DFT results

* gaseous CCl3O⁺, singlet, in loosely held pieces, cation of: trichloromethoxy radical: ωB97X-D3(BJ) minimum C-Cl distance 1.566 Å, r(C-O) 1.118 Å
* Ca/Ta co-doped rocksalt AlN with 16.7% Ca and 8.33% Ta on the cation sites, zero stress, one Al36Ca8Ta4N48 special quasirandom structure (SQS): r²SCAN+rVV10 volume per cation 19.17 Å^3